DFT results

At the HSE06 hybrid DFT level, CsGaBr₄(100) surface (space group No. 62) (12.2 Å thin film) shows an E_vac − E_CBM of 2.77 eV.

At the BEEF-vdW level, the (100) surface of FrLiMgTe2 (space group I-4m2) (11.5 Å film) (remark: doubtful: the cells may differ in a second way, such as a distortion that only some of them made, so their differences needn't come from the stated change) shows an E_vac − E_CBM of 3.29 eV.

According to DFT-LDA, the (010) surface of K2TlBr3 (space group Immm) (16.3 Å film) has an E_vac − E_CBM of 2.27 eV.

At the HSE12s level, a sheet of Hf₅S₈Se₂ shows an E_vac − E_CBM of 4.93 eV.

At the HSE12s level, Ba₂MgAs₂(100) surface (space group No. 36) (6.8 Å thin film) shows an E_vac − E_CBM of 2.96 eV.

At the r2SCAN meta-GGA level, LuVO₃(100) surface (space group No. 62) (11.1 Å thin film) shows an E_vac − E_CBM of 3.30 eV.

According to HISS, a sheet of PdSnSe₄ (space group No. 12) (4-layer) has an E_vac − E_CBM of 5.03 eV.

At the HISS level, a sheet of CdI2-type SiS₂ (thickness 1 layer) shows an E_vac − E_CBM of 4.68 eV.

At the TASK level, the (001) surface of MoInO4 (space group P21/c) (3.6 Å film) shows an E_vac − E_CBM of 4.06 eV.

At the r2SCAN meta-GGA level, the (010) surface of Na2TlAs (space group P21/m) (6.8 Å film) shows an E_vac − E_CBM of 2.75 eV.

According to optB86b-vdW, a (010) film of Mg₂BN₂Br (around 10 angstroms thick, outermost boron swapped out for gallium) has an E_vac − E_CBM of 3.27 eV.

According to r2SCAN meta-GGA, SrIrGaO₆(112̄0) surface (space group No. 149) (5.1 Å thin film) has an E_vac − E_CBM of 5.26 eV.

According to TASK, HC₂N₃(110) surface (space group No. 36) (11.6 Å thin film) has an E_vac − E_CBM of 2.92 eV.

According to HSE06 hybrid DFT, GaAlAsSb(010) surface (space group No. 25) (10.5 Å thin film) has an E_vac − E_CBM of 4.10 eV.

At the r2SCAN meta-GGA level, the (100) surface plane of okayamalite (Ca₂B₂SiO₇) (3.5 Å thin film) shows an E_vac − E_CBM of 1.38 eV.

At the r2SCAN+rVV10 level, the (110) surface of Sr3PbTe4 (space group P4/mmm) (6.6 Å film) shows an E_vac − E_CBM of 2.69 eV.